Simulation summary

Within DFT (r2SCAN), Pd₂MnO₆ (Pnnm, No. 58) is found to have a nearest-neighbour Mn–O distance of 1.89 Å and a nearest-neighbour Pd–O distance of 1.98 Å.

Within DFT (r2SCAN), NdPd2Si (Pnma) is found to have an interband ε2 at 0.5 eV of 46, an interband ε2 at 0.75 eV of 36, an interband ε2 at 1 eV of 32, an interband ε2 at 1.25 eV of 26, an interband ε2 at 1.5 eV of 27 and an interband ε2 at 2 eV of 20.